First-principles data

compound  symmetry  case  measured  method  remark  surface energy [J/m²]
La2CoMnO6  R-3  (11-20) surface, 8.2 Å film  -  PBEsol  -  1.14
rhombohedral Fe1 La1  R-3m, no. 166  (11-20)-oriented surface, d_slab = 5.9 Å  -  MACE-MPA-0 (machine-learned potential)  -  1.00
rhombohedral Ca1 Ni2 Sb2 Zr1  R3m, no. 160  (11-20)-oriented surface, d_slab = 4.3 Å  -  PBEsol  -  1.30
SrSnS2  Pmn21  (110) surface, 11.7 Å film  -  r2SCAN  -  0.65
LiNbO3-type MgTiO₃  R3c, no. 161  (11-20)-oriented surface, d_slab = 10.1 Å  -  MACE-MPA-0+D3(BJ) (machine-learned potential)  -  1.69
tetragonal Cd1 Rb2 Sn1 Te4  I-42m, no. 121  (100)-oriented surface, d_slab = 13.1 Å  -  HISS  doubtful: it includes the strain energy of another functional's geometry  0.17
orthorhombic Ba5 Sb4  Cmce, no. 64  (001)-oriented surface, d_slab = 9.0 Å  -  r2SCAN  -  0.42
monoclinic In3 Mg2 Pd2  C2/m, no. 12  (100)-oriented surface, d_slab = 4.6 Å  -  r2SCAN  -  0.96
orthorhombic Ag1 Cu1 La2  Pmn2₁, no. 31  (100)-oriented surface, d_slab = 9.4 Å  -  HISS+SOC  doubtful: it includes the strain energy of another functional's geometry  0.95
tetragonal Nb5 V1 W4  P4/mmm, no. 123  (101)-oriented surface, d_slab = 9.4 Å  -  r2SCAN  -  3.28
fcc Ir  Fm-3m  (311) surface, 6.9 Å film  -  r2SCAN  -  3.11
trigonal Cd1 Se2 Te2 Zn3  P3m1, no. 156  (11-20)-oriented surface, d_slab = 4.2 Å  -  r2SCAN  -  0.20
orthorhombic Se  Cmcm, no. 63  (100)-oriented surface, d_slab = 12.4 Å  Se (P3121): mean surface energy 0.291 J/m² (sessile drop)  PBEsol  -  0.30
HfZn8  I4/mmm  (110) surface, 11.7 Å film  -  r2SCAN  -  1.13
monoclinic Se3 Ta2  P2₁/m, no. 11  (010)-oriented surface, d_slab = 8.4 Å  -  PET-OMat-S (machine-learned potential)  -  0.82
tetragonal Ag1 Al1 Cu2  P4mm, no. 99  (110)-oriented surface, d_slab = 10.9 Å  -  HSE06  doubtful: it includes the strain energy of another functional's geometry  1.12